Computed values

monoclinic HfO2 (space group P21/c), vacancy of Hf, charge -1, spin 1/2, about C1 symmetry, nucleus: O with 3 Hf at 2.06 to 2.09 Å, 2.89 Å from the atom with the most spin by r²SCAN on HSE06 geometries (remark: the state is in doubt; in a test radical the isotropic part was over 25% off the all-electron value) => ¹⁷O hyperfine coupling (A$_{xx}$ + A$_{yy}$ + A$_{zz}$)/3 -5.13 MHz, ¹⁷O axial hyperfine parameter b with A∥ = a + 2b -3.16 MHz
α-quartz silicon dioxide, O–O complex (O$_\text{i}$–O$_\text{i}$), charge 0, spin 1, about C1 symmetry, nucleus: O with 1 O at 1.20 Å, part of the defect, 1.2 Å from the atom with the most spin by HSE => ¹⁷O hyperfine coupling (A$_{xx}$ + A$_{yy}$ + A$_{zz}$)/3 -33.5 MHz, ¹⁷O axial hyperfine parameter b with A∥ = a + 2b 43.9 MHz, oxygen-17 quadrupole coupling constant (QCC) -8.78 MHz, EFG asymmetry (V$_{xx}$ − V$_{yy}$)/V$_{zz}$ 0.12, net spin within the atom's Voronoi cell 0.930 electrons, s-projected spin magnetization within the atom's PAW sphere 0.013 electrons